DFT results

| crystal | symmetry | system | method | remark | result |
|---|---|---|---|---|---|
| Bi3Sb2Se2 | C2/m | - | BEEF-vdW | - | density of states within about 0.2 eV of the Fermi level 0.319 states/eV per atom |
| Heusler AlCo2Ta | - | -1% biaxial strain in the (110) plane | OFR2 | - | volume 12.6 Å³ per atom |
| trigonal NiPt2PdGe2 | P3m1 | - | DFT-LDA | doubtful: it includes the strain energy of another functional's geometry | formation energy -0.38 eV per atom |
| trigonal PbAs2O6 | P-31m | - | DFT (PBEsol) | - | mean electron effective mass 0.35 electron masses |
| triclinic AlIn5As2P4 | P1 | +1% biaxial strain in the (010) plane | HSE06 hybrid DFT | - | volume 25.9 Å³ per atom |
| Mg10N4SeS3 | P1 | - | r2SCAN meta-GGA | - | formation energy -1.10 eV per atom |
| Ta4TiCrFe2 | P4/mmm | - | r2SCAN+SOC | - | density of states within about 0.2 eV of the Fermi level 0.564 states/eV per atom; largest spin moment on one atom 1.320 μB; largest orbital moment on one atom, in size 0.025 μB |
| rhombohedral Al2Mg3S6 | R3 | - | AK13 | - | hole mass (harmonic mean over directions) 3.617 m_e |
| tetragonal PtPdTm2Sb2 | P-4m2 | - | HSE06 hybrid DFT | - | net magnetic moment 0.67 μB per atom |
| orthorhombic Ga2Ir2Fe2TiZr | I222 | - | DFT (PBEsol) | - | volume 13.8 Å³ per atom |
| rhombohedral GaTiH6 | R-3m | - | DFT-LDA | - | density of states within about 0.2 eV of the Fermi level 0.170 states/eV per atom; shear modulus (Hill average) 66.78 GPa; Young's modulus (Hill average) 169.1 GPa; Poisson's ratio (Hill average) 0.266; longitudinal speed of sound in a polycrystal 7.079 km/s; transverse speed of sound in a polycrystal 3.998 km/s |
| Al6TeO12 | R-3 | - | HSE06 hybrid DFT | - | formation energy -2.63 eV per atom |